DFT results

We ran r²SCAN+rVV10 on UO5S (P2_1/m) and found that its magnetic moment is 0.00 μB/atom.

When copper(I) perrhenate (P3_121) (element: O) is calculated with r²SCAN, the mean screening shift of O 1s is 0.93 eV.